When ordered ZnGa₀.₅In₁.₅O₄ (#166) is calculated with r2SCAN meta-GGA, the lattice constant a is 6.251 Å, the lattice constant c is 15.12 Å, the density is 6.552 g/cm³ and the mean distance to the nearest neighbour is 2.043 Å.
We ran GGA-PBE on ordered Sn₀.₂Si₀.₃Ge₀.₅ (#44) ((001)-plane biaxial strain: +2%) and found that its lattice constant a is 4.207 Å, its lattice constant b is 21.10 Å, its lattice constant c is 5.731 Å, its density is 4.471 g/cm³, its mean distance to the nearest neighbour is 2.484 Å and its shortest distance from Ge to its first shell of neighbours is 2.436 Å.
When 2H-SnS2 (P-3m1) (-0.8% biaxial strain in the (0001) plane) is calculated with PBE+D3(BJ), the lattice constant a is 3.640 Å, the lattice constant c is 5.847 Å, the density is 4.525 g/cm³, the mean distance to the nearest neighbour is 2.575 Å, the shortest distance from Sn to its first shell of neighbours is 2.575 Å and the longest distance from Sn to its first shell of neighbours is 2.575 Å. When unstrained SnS2 (CdI2 type, P-3m1) is measured, a = 3.646, c = 5.88 Å. When unstrained SnS2 (hexagonal, P-3m1) is measured, the density is 4.5 g/cm³.
We ran r2SCAN meta-GGA on BaSrF2Cl2 (Imma) (+1.5% uniaxial strain along [001]) and found that its lattice constant a is 6.005 Å, its lattice constant b is 6.044 Å, its lattice constant c is 14.40 Å, its density is 4.242 g/cm³, its mean distance to the nearest neighbour is 2.751 Å and its shortest distance from Cl to its first shell of neighbours is 3.180 Å.
When YPd3N2I2 (Cc) is calculated with GGA-PBE, the lattice constant a is 11.10 Å, the lattice constant b is 11.55 Å, the lattice constant c is 5.927 Å, the density is 6.155 g/cm³, the mean distance to the nearest neighbour is 2.208 Å and the β of the conventional cell is 101.6 °.
We ran GGA-PBEsol on Ge2STe (Cm) (-4.5% uniaxial strain along [010]) and found that its lattice constant a is 7.202 Å, its lattice constant b is 3.802 Å, its lattice constant c is 6.882 Å, its density is 5.636 g/cm³, its mean distance to the nearest neighbour is 2.587 Å and its shortest distance from Ge to its first shell of neighbours is 2.516 Å.
We ran GGA-PBE on V6Mn7Ga13 (R-3m) and found that its lattice constant a is 12.69 Å and its lattice constant c is 7.856 Å.
We ran GGA-PBEsol on Y3AlO6 (Cm) and found that its lattice constant a is 13.20 Å, its lattice constant b is 3.457 Å, its lattice constant c is 6.097 Å, its density is 4.658 g/cm³, its mean distance to the nearest neighbour is 2.010 Å and its β of the conventional cell is 92.96 °.
We ran GGA-PBEsol on B1 indium nitride and found that its lattice constant a is 4.641 Å, its density is 8.561 g/cm³ and its mean distance to the nearest neighbour is 2.320 Å. As measured, InN (P63mc) has a density of 6.81 g/cm³ (298 K).
When an atomically thin sheet of nickel oxide is calculated with GGA-PBEsol, the lattice constant a is 3.773 Å, the mean distance to the nearest neighbour is 1.887 Å, the height between the outermost atoms is 0.040 Å, the shortest distance from O to its first shell of neighbours is 1.887 Å and the longest distance from O to its first shell of neighbours is 1.887 Å.
We ran DFT-LDA on LiSbSe₂ (#8) and found that its lattice constant a is 5.617 Å, its lattice constant b is 5.614 Å, its lattice constant c is 5.653 Å, its density is 5.341 g/cm³, its mean distance to the nearest neighbour is 2.618 Å and its β of the conventional cell is 90.53 °.
We ran PBE+D3(BJ) on ZrSn4S8Se2 (P3m1) (+0.5% biaxial strain in the (0001) plane) and found that its lattice constant a is 3.713 Å, its lattice constant c is 29.04 Å, its density is 4.695 g/cm³, its mean distance to the nearest neighbour is 2.605 Å, its shortest distance from Se to its first shell of neighbours is 2.691 Å and its longest distance from Se to its first shell of neighbours is 2.692 Å.
When NbLiS₃ (#148) (+0.75% [11̄00] uniaxial strain) is calculated with GGA-PBEsol, the lattice constant a is 6.176 Å, the lattice constant c is 17.30 Å, the density is 3.435 g/cm³, the mean distance to the nearest neighbour is 2.368 Å, the shortest distance from S to its first shell of neighbours is 2.331 Å and the longest distance from S to its first shell of neighbours is 2.604 Å.
When Co₄ZrSrGe₄ (#12) ((010)-plane biaxial strain: +0.75%) is calculated with GGA-PBEsol, the lattice constant a is 10.90 Å, the lattice constant b is 3.874 Å, the lattice constant c is 7.848 Å, the density is 7.561 g/cm³, the mean distance to the nearest neighbour is 2.431 Å and the shortest distance from Ge to its first shell of neighbours is 2.269 Å.
We ran GGA-PBEsol on Sn3Ge3N8 (Pm) and found that its lattice constant a is 8.282 Å, its lattice constant b is 3.246 Å, its lattice constant c is 8.461 Å, its density is 5.710 g/cm³, its mean distance to the nearest neighbour is 1.902 Å and its β of the conventional cell is 118.7 °.
We ran GGA-PBE on PbSiGe₆ (#38) and found that its lattice constant a is 4.148 Å, its lattice constant b is 8.331 Å, its lattice constant c is 11.84 Å, its density is 5.446 g/cm³, its mean distance to the nearest neighbour is 2.523 Å and its shortest distance from Si to its first shell of neighbours is 2.523 Å.
When MoWNbSi₆ (#44) (under 8 GPa) is calculated with r2SCAN meta-GGA, the lattice constant a is 3.180 Å, the lattice constant b is 7.858 Å, the lattice constant c is 9.584 Å, the density is 7.506 g/cm³, the mean distance to the nearest neighbour is 2.585 Å and the shortest distance from Nb to its first shell of neighbours is 2.625 Å.
We ran GGA-PBE on VTaN₂ (#174) and found that its lattice constant a is 5.085 Å, its lattice constant c is 5.642 Å, its density is 10.25 g/cm³, its mean distance to the nearest neighbour is 2.018 Å, its shortest distance from V to its first shell of neighbours is 1.931 Å and its longest distance from V to its first shell of neighbours is 2.091 Å.
We ran r2SCAN meta-GGA on Y3Si6N11 (P4bm) (at 9 GPa) and found that its lattice constant a is 9.722 Å, its lattice constant c is 4.752 Å, its density is 4.357 g/cm³, its mean distance to the nearest neighbour is 1.795 Å, its shortest distance from Y to its first shell of neighbours is 2.333 Å and its longest distance from Y to its first shell of neighbours is 2.480 Å.
When an atomically thin sheet of ordered GeS₀.₅Se₁.₅ is calculated with GGA-PBEsol, the lattice constant a is 3.506 Å, the lattice constant b is 6.123 Å, the mean distance to the nearest neighbour is 2.485 Å and the height between the outermost atoms is 3.049 Å.
We ran GGA-PBEsol on an atomically thin sheet of ReMoS₂Te₂ and found that its lattice constant a is 3.236 Å, its lattice constant b is 5.725 Å, its mean distance to the nearest neighbour is 2.480 Å and its height between the outermost atoms is 3.607 Å.
When Ca5Cr2Hg (Ibam) is calculated with GGA-PBE, the lattice constant a is 7.908 Å, the lattice constant b is 8.030 Å and the lattice constant c is 15.65 Å.
When Cu₁₉Ni₇Co₂ (#99) is calculated with GGA-PBE, the lattice constant a is 3.585 Å and the lattice constant c is 25.14 Å.
When W₇Ta (#10) (-0.75% [001] uniaxial strain) is calculated with GGA-PBEsol, the lattice constant a is 2.749 Å, the lattice constant b is 8.972 Å, the lattice constant c is 5.208 Å, the density is 19.27 g/cm³, the mean distance to the nearest neighbour is 2.721 Å and the shortest distance from Ta to its first shell of neighbours is 2.725 Å.
When Co10As4P (R-3m) is calculated with GGA-PBE, the lattice constant a is 3.775 Å and the lattice constant c is 46.28 Å.
When ReMo₃S₆Se₂ (#187) (+0.5% [11̄00] uniaxial strain) is calculated with PBE+D3(BJ), the lattice constant a is 3.203 Å, the lattice constant c is 24.29 Å, the density is 6.366 g/cm³, the mean distance to the nearest neighbour is 2.419 Å, the shortest distance from Re to its first shell of neighbours is 2.389 Å and the longest distance from Re to its first shell of neighbours is 2.390 Å.
We ran GGA-PBEsol on CoMnGeSi (#4) ((001)-plane biaxial strain: +1%) and found that its lattice constant a is 4.583 Å, its lattice constant b is 4.555 Å, its lattice constant c is 4.513 Å, its density is 7.566 g/cm³, its mean distance to the nearest neighbour is 2.331 Å and its shortest distance from Mn to its first shell of neighbours is 2.323 Å.
When MoReS4 (Pm) (+3% biaxial strain in the (001) plane) is calculated with PBE+D3(BJ), the lattice constant a is 5.625 Å, the lattice constant b is 3.208 Å, the lattice constant c is 6.151 Å, the density is 6.445 g/cm³, the mean distance to the nearest neighbour is 2.390 Å and the shortest distance from Mo to its first shell of neighbours is 2.401 Å.
We ran GGA-PBEsol on rock-salt lanthanum monosulfide (#225) and found that its lattice constant a is 5.804 Å, its density is 5.809 g/cm³, its mean distance to the nearest neighbour is 2.902 Å, its shortest distance from La to its first shell of neighbours is 2.902 Å and its longest distance from La to its first shell of neighbours is 2.902 Å. Experimentally, LaS (Fm-3m) has a = 5.854 Å (cubic) and a density of 5.61 g/cm³ (cubic, 298 K).
We ran GGA-PBEsol on MoNbAs₂ (#25) ((010)-plane biaxial strain: +2%) and found that its lattice constant a is 3.415 Å, its lattice constant b is 3.335 Å, its lattice constant c is 5.919 Å, its density is 8.343 g/cm³, its mean distance to the nearest neighbour is 2.574 Å and its shortest distance from Mo to its first shell of neighbours is 2.567 Å.
When MoSSe (P-3m1) is calculated with PBE+D3(BJ), the lattice constant a is 3.212 Å, the lattice constant c is 12.41 Å, the density is 6.200 g/cm³, the mean distance to the nearest neighbour is 2.444 Å, the shortest distance from Mo to its first shell of neighbours is 2.405 Å and the longest distance from Mo to its first shell of neighbours is 2.523 Å.
When Al2PSb (P3m1) (-1% uniaxial strain along [11-20]) is calculated with GGA-PBEsol, the lattice constant a is 4.095 Å, the lattice constant c is 6.783 Å, the density is 3.508 g/cm³, the mean distance to the nearest neighbour is 2.448 Å, the shortest distance from Sb to its first shell of neighbours is 2.586 Å and the longest distance from Sb to its first shell of neighbours is 2.662 Å.